r2SCAN+rVV10 run on CsRbSiTe3 (C2/m, No. 12) finished: elastic constant (C11) = 23.0 GPa, elastic constant (C12) = 1.7 GPa, elastic constant (C13) = 10.1 GPa, elastic constant (C22) = 34.2 GPa, elastic constant (C23) = 4.9 GPa, elastic constant (C33) = 29.1 GPa